Within DFT-r2SCAN, CdZn₅SSe₅ (No. 156) (-2.4% uniaxial strain along [11-20], other dimensions held) is found to have a hole mass (harmonic mean over directions) of 0.370 m_e, an energy relative to the unstrained cell of 4.589 meV/atom and a uniaxial stress, positive in tension of -2.511 GPa.

Within DFT (LDA), Cs2LiInCl6 (Fm-3m) is found to have a computed smallest direct gap of 2.637 eV.